Calculated properties

Within r2SCAN, cubic Ba$_2$RuZnO$_6$ in #225 (uniaxial strain ε = +1% along [111]) (remark: not the ground state) is found to have an electronic density of states near the Fermi level (within about 0.2 eV) of 0.504 states/eV per atom, an electron spin polarization in an energy window around E$_F$ of 100 %, a largest atomic spin magnetic moment of 1.192 μ_B, a strain energy E$_s$ of 0.843 meV/atom and a longitudinal stress in uniaxial tension (+) or compression (−) of 2.046 GPa.
Within BEEF-vdW, Si4C3Ge in P-43m (+0.5% biaxial strain in the (001) plane) is found to have an electronic density of states near the Fermi level (within about 0.2 eV) of 0.137 states/eV per atom, a strain energy E$_s$ of 0.548 meV/atom and an average in-plane stress (tensile positive) of 1.441 GPa.
tetragonal MnCo$_2$Pt in #123 was studied in r2SCAN, where its mass density equals 11.64 g/cc, its mean distance to the closest neighbouring atom equals 2.645 angstrom, its length of lattice vector a equals 3.741 angstrom, its c equals 3.751 angstrom and its average distance from the Mn site to its 12 nearest neighbors equals 2.647 angstrom.
Within r2SCAN, orthorhombic Sc$_4$Ag$_4$AlGa$_3$ in #44 is found to have an average bond length from Al to its 3 closest atoms of 2.576 angstrom.
Within PBEsol, tetragonal AgAuGa$_4$ in #123 is found to have an electronic density of states near the Fermi level (within about 0.4 eV) of 0.301 states/eV per atom.
Within PET-OMat-S (machine-learned potential), orthorhombic ScAl$_2$B$_2$N$_5$ in #44 (remark: without LO-TO splitting) is found to have a top zone-centre optical mode of 912 cm^-1.
monoclinic Ba$_2$Sr$_2$AsSbI$_2$ in #10 was studied in HSE06, where its calculated energy band gap equals 1.60 eV.
Within PBEsol, cubic LiF in #225 (remark: doubtful) is found to have an average lattice thermal conductivity at 300 K of 14.36 W/(m·K) and a mean κ$_{lat}$ of the monoisotopic crystal at T = 300 K of 14.46 W/(m·K). As measured, it has a thermal conductivity of 0.103 W/(cm K) (single crystal, colour-centre laser crystal).
Within CHGNet 0.3.0 (machine-learned potential), tetragonal CsK$_3$H$_4$ in #139 (under 4.5 GPa pressure) is found to have a mean atomic volume of 20.5 Å³ per atom.
orthorhombic LaEuPd$_6$Au$_4$ in #71 was studied in PBEsol, where its mass density equals 12.61 g/cc, its mean distance to the closest neighbouring atom equals 2.781 angstrom, its length of lattice vector a equals 5.423 angstrom, its unit cell dimension b equals 8.882 angstrom, its c equals 9.388 angstrom and its average distance from the Eu site to its 18 nearest neighbors equals 3.377 angstrom.
tetragonal Hf$_4$CuGa in #97 was studied in LDA (remark: doubtful: it includes the strain energy of another functional's geometry), where its formation energy per atom equals -0.25 eV per atom.
Within PBEsol, Ti2WNbRu4 in P4/mmm (remark: doubtful: the cell is unstable against strain in DFT) is found to have a C$_{11}$ of 355.2 GPa, a C$_{12}$ of 173.7 GPa, a C$_{13}$ of 236.6 GPa, a C$_{33}$ of 320.4 GPa and a C$_{44}$ of 92.00 GPa.
Within MACE-MPA-0 (machine-learned potential), rhombohedral Mg$_2$Cd$_3$S$_4$Se in #160 (+0.75% biaxial strain parallel to (10$\bar{1}$0)) is found to have a strain energy E$_s$ of 0.626 meV/atom and an average in-plane stress (tensile positive) of 0.521 GPa.
Within PBEsol, monoclinic MnFePt$_2$Ni$_8$ in #12 is found to have a formation energy per atom of -0.10 eV per atom.
monoclinic Pb$_6$Se$_5$Te in #12 was studied in r2SCAN, where its calculated energy band gap equals 0.70 eV.
Within r2SCAN+D3(BJ), trigonal PtVTe$_3$S in #156 is found to have a total magnetic moment per atom of 0.28 Bohr magnetons per atom.
Within SCAN, orthorhombic Al$_3$GaN$_2$AsSb in #25 is found to have an electronic density of states near the Fermi level (within about 0.4 eV) of 0.155 states/eV per atom.
monoclinic TeO$_2$ in #5 was studied in r2SCAN (remark: doubtful: it relaxed to a cell whose proportions differ from the given one's by over 8%), where its lowest Γ-point phonon frequency excluding acoustic modes (imaginary reported as negative) equals 106.1 cm^-1.
Within WC, cubic Rb$_2$MgHgF$_6$ in #225 is found to have a lowest Γ-point phonon frequency excluding acoustic modes (imaginary reported as negative) of 63.19 cm^-1.
tetragonal ZrTiPd in #129 (-0.8% biaxial strain parallel to (001)) was studied in HSE06 (remark: without LO-TO splitting), where its top zone-centre optical mode equals 304 cm^-1.
Within r2SCAN, wolframite-type InVO$_4$ in #13 (-1.5% biaxial strain parallel to (001)) is found to have a length of lattice vector a of 4.667 angstrom, a unit cell dimension b of 5.547 angstrom, a c of 5.006 angstrom, a mass density of 5.894 g/cc, a mean distance to the closest neighbouring atom of 1.828 angstrom and a shortest In–X distance (X in the first shell) of 2.069 angstrom. As measured, unstrained InVO4 (phase not stated) has a density of 4.61 g/cm³ (crystalline phase).
Within PET-OMAD-S+D3(BJ) (machine-learned potential), orthorhombic Na$_2$AgBi in #63 is found to have a mean atomic volume of 24.6 Å³ per atom.
Within HSE06, tetragonal In$_4$PAs$_2$Sb in #115 is found to have a calculated E$_g$ (direct) of 0.344 eV and an orientationally averaged effective hole mass (harmonic average) of 0.066 m_e.
rhombohedral Ga$_4$AlAs$_3$Sb$_2$ in #160 was studied in HSE06, where its mean atomic volume equals 25.3 Å³ per atom.